First-principles data

PET-OMAD-S (machine-learned potential) predicts that Al2AsIn2P3 in Amm2 has an atomic volume of 23.4 Å^3/atom.